Simulation summary

Crystal, Symmetry, System, Method, LDA energy relative to the lower-energy structure reported for its trial [meV/atom]
SiO2, R-3c, compare: structure, LDA against the same structure relaxed again, 22